DFT results

When Sc3Au2Cu in P4/mmm is calculated with SevenNet-0 (machine-learned potential), the volume is 19 Å³ per atom.

We ran MACE-MPA-0+D3(BJ) (machine-learned potential) on ZnBa2O3 in Pnma, No. 62 and found that its frequency of the lowest Γ-point optical mode (negative values denote imaginary frequencies) is 47.36 1/cm.